First-principles data

gaseous Hf(CH3O)(MeCp)2(CH3), 10 Pa in 100 Pa N$_2$ by unimolecular rate theory on PBE0-D3(BJ) (remark: the same calculation in ωB97M-V missed its lab check on main-group rates) → log10 of the total unimolecular decomposition rate constant in s⁻¹ at 100 °C, one-step channels -9.0, log10 of the total unimolecular decomposition rate constant in s⁻¹ at 200 °C, one-step channels -4.5, log10 of the total unimolecular decomposition rate constant in s⁻¹ at 300 °C, one-step channels -1.6, log10 of the total unimolecular decomposition rate constant in s⁻¹ at 400 °C, one-step channels 0.5, temperature at which the overall one-step unimolecular dissociation rate reaches 0.01 s⁻¹ 285 °C
gaseous SiI3OH, 10 Pa in 100 Pa N$_2$ by unimolecular rate theory on ωB97M-V//PBE0-D3(BJ) (remark: this method missed its lab check on main-group rates) → log10 of the total unimolecular decomposition rate constant in s⁻¹ at 100 °C, one-step channels -19.3, log10 of the total unimolecular decomposition rate constant in s⁻¹ at 200 °C, one-step channels -12.4, log10 of the total unimolecular decomposition rate constant in s⁻¹ at 300 °C, one-step channels -7.9, log10 of the total unimolecular decomposition rate constant in s⁻¹ at 400 °C, one-step channels -4.8, temperature at which the overall one-step unimolecular dissociation rate reaches 0.01 s⁻¹ 525 °C